Calculated properties

| Compound | Symmetry | System | experiment | Method | Remark | Result |
|---|---|---|---|---|---|---|
| rhombohedral Mg2CrCo3S8 | #166 | Zn substitutional on Co (Zn_{Co}), site fraction 1/6 | - | hybrid DFT (HSE06) | not the ground state; doubtful | calculated widest gap near the Fermi level 1.357 eV |
| Cd3Zn3S2Se4 | Cm | As substituting for S (site 2 of 2), 1 in 6 | - | hybrid DFT (HSE06) | doubtful: the run may have ended in a false, metastable or unconverged electronic or spin state | calculated widest gap near the Fermi level 1.323 eV; calculated gap between filled and empty levels 0.000 eV; largest spin moment on one atom 0.268 μB |
| tetragonal Bi2MoO6 | #136 | Ti substitutional on Bi (Ti_{Bi}), site fraction 1/8 | undoped Bi2MoO6 (Pca21): band gap = 2.7 eV (approximate value) | HISS | doubtful | calculated widest gap near the Fermi level 1.900 eV |
| tetragonal NaAgIn2Te4 | #82 | neutral Na-on-Ag antisite (Na_{Ag}), 32-atom host supercell | - | DSH | - | calculated widest gap near the Fermi level 1.989 eV; calculated gap between filled and empty levels 1.989 eV |